We ran transition-state theory on optB88-vdW//r²SCAN+rVV10 (no better than guessing on published processes) on the initial uptake of bis(ethylbenzene)molybdenum after the inhibitor (dimethylamino)trimethylsilane (100 Pa; a full layer wherever it stays) on uncovered W(110) vs. NH2/NH-terminated amorphous Si3N4 (4.3 and 4.3 per nm² respectively) (precursor pressure at the surface 10 Pa) (remark: r2SCAN+rVV10 missed its lab check on sticking probabilities; first steps on ideal surfaces, not a film's selectivity; one patch of a glass that a learned potential made; the slab has a lower form; this approach missed its lab check on selectivity; uptake on Si3N4 is rough; uptake on W(110) is rough) and found that its log10 of the uptake rate on W(110) over that on Si3N4 (150 °C) is -2.7, its log10 of the uptake rate on W(110) over that on Si3N4 (250 °C) is -2.2 and its log10 of the uptake rate on W(110) over that on Si3N4 (350 °C) is -1.8.